Simulation summary

r2SCAN run on LiPt₈Cu₁₅ (space group Fmmm, orthorhombic) finished: shear modulus G = 61 GPa, Young modulus = 165 GPa
r2SCAN+rVV10 run on NiSnP₂S₆ (space group R3, rhombohedral) finished: K_0 = 30 GPa